Formula & Case & Method & Remark & Result \\
\hline
H interstitial in amorphous In-Ga-Zn-O (In:Ga:Zn = 5:1:3) & 168-atom supercell, sample 4 & r2SCAN + transition-state theory & a learned potential made the glass; the activation energy is too high, to judge by measurements & activation energy of the defect's diffusivity at charge +1, 100 to 400 °C 1.04 eV; log10 of the frequency factor D$_0$ for diffusion in cm²/s, charge +1, 100–400 °C -3.3 \\
interstitial H in amorphous In-Ga oxide (In:Ga = 1:2) & 180-atom sample no. 1 & HSE06 (relaxed in HSE06) + transition-state theory with r2SCAN prefactors & a learned potential made the glass; the activation energy is too high, to judge by measurements & activation energy of the defect's diffusivity at charge +1, 100 to 400 °C 1.28 eV; log10 of the frequency factor D$_0$ for diffusion in cm²/s, charge +1, 100–400 °C -1.8 \\
H interstitial in amorphous Ga-Zn-O (Ga:Zn = 1:5) & 150-atom supercell, sample 2 & HSE06 + transition-state theory with r2SCAN prefactors & a learned potential made the glass; the activation energy is too high, to judge by measurements & activation energy of the defect's diffusivity at charge +1, 100 to 400 °C 1.59 eV; log10 of the frequency factor D$_0$ for diffusion in cm²/s, charge +1, 100–400 °C -0.7 \\
H interstitial in amorphous In-W-O (In:W = 14:1) & 156-atom supercell, sample 4 & r2SCAN + transition-state theory & a learned potential made the glass; the activation energy is too high, to judge by measurements on In-Ga-Zn oxides & activation energy of the defect's diffusivity at charge +1, 100 to 400 °C 1.06 eV; log10 of the frequency factor D$_0$ for diffusion in cm²/s, charge +1, 100–400 °C -2.6 \\
H interstitial in amorphous Sn-Zn-O (Sn:Zn = 1:1) & 155-atom supercell, sample 4 & HSE06 (relaxed in HSE06) + transition-state theory with r2SCAN prefactors & a learned potential made the glass; the activation energy is too high, to judge by measurements on In-Ga-Zn oxides & activation energy of the defect's diffusivity at charge +1, 100 to 400 °C 1.20 eV; log10 of the frequency factor D$_0$ for diffusion in cm²/s, charge +1, 100–400 °C -1.5 \\
H interstitial in amorphous In-Ga-Mg-O (In:Ga:Mg = 1:1:1) & 154-atom supercell, sample 3 & HSE06 + transition-state theory with r2SCAN prefactors & a learned potential made the glass; the activation energy is too high, to judge by measurements on In-Ga-Zn oxides & activation energy of the defect's diffusivity at charge +1, 100 to 400 °C 1.49 eV; log10 of the frequency factor D$_0$ for diffusion in cm²/s, charge +1, 100–400 °C -1.0 \\
interstitial H in amorphous In2O3 (in cells of 150 atoms) & 150-atom sample no. 6 & HSE06 (relaxed in HSE06) + transition-state theory with r2SCAN prefactors & a learned potential made the glass; the activation energy is too high, to judge by measurements on In-Ga-Zn oxides & activation energy of the defect's diffusivity at charge +1, 100 to 400 °C 1.47 eV; log10 of the frequency factor D$_0$ for diffusion in cm²/s, charge +1, 100–400 °C -0.4 \\
H interstitial in amorphous In-Zn-O (In:Zn = 1:2) & 156-atom supercell, sample 7 & HSE06 (relaxed in HSE06) + transition-state theory with r2SCAN prefactors & a learned potential made the glass; the activation energy is too high, to judge by measurements; corrected for the glass's own relaxation & activation energy of the defect's diffusivity at charge +1, 100 to 400 °C 1.04 eV; log10 of the frequency factor D$_0$ for diffusion in cm²/s, charge +1, 100–400 °C -1.5 \\
interstitial H in a-InGaZnO$_4$ cooled at a rate of 270 K ps⁻¹ & 168-atom supercell, sample 5 & HSE06 + transition-state theory with r2SCAN prefactors & a learned potential made the glass; the activation energy is too high, to judge by measurements & activation energy of the defect's diffusivity at charge +1, 100 to 400 °C 0.87 eV; log10 of the frequency factor D$_0$ for diffusion in cm²/s, charge +1, 100–400 °C -2.2 \\
H interstitial in amorphous In-W-Zn-O (In:W:Zn = 3:1:2) & averaged over samples & r2SCAN + transition-state theory & a learned potential made the glass; the activation energy is too high, to judge by measurements on In-Ga-Zn oxides & activation energy of the defect's diffusivity at charge +1, 100 to 400 °C 1.18 eV \\